First-principles data

1. CuGdO2 [#194], under 1.5 GPa: r2SCAN (remark: without LO-TO splitting) highest phonon wavenumber at q = 0 (without LO–TO splitting) 737 cm⁻¹
2. AlGa3N2P2 [#8], ε = +1.5% along [010], all other strain components zero: PBEsol (remark: without LO-TO splitting) highest phonon wavenumber at q = 0 (without LO–TO splitting) 555 cm⁻¹